DFT results

AM05 gives a neutral cadmium monovacancy in cadmium hafnate (CdHfO3) in #161 (70 atoms per supercell) (remark: doubtful: the moment doesn't fit the electron count, so bands are partly filled on this k-mesh) a net magnetic moment of the simulation cell (spin only) of 0.749 μ_B and a largest local magnetic moment (spin contribution) of 0.029 μ_B.

DFT (PBEsol) gives Ta4As3P in C2 a ΔE_f of -0.7 eV atom⁻¹.